* NaSe3 (Imm2): PBEsol bulk modulus 20 GPa